Computed values

| Compound | System | Functional | Centre-to-ligand Ge–S distance [Å] | Smallest angle between two Ge–S bonds at the same Ge atom [deg] | Largest S–Ge–S bond angle [deg] |
|---|---|---|---|---|---|
| gaseous Ge(SH)3⁻ | singlet, anion of: tris(sulfanyl)germanium | ωB97X-D3(BJ) | 2.343 | 92 | 100 |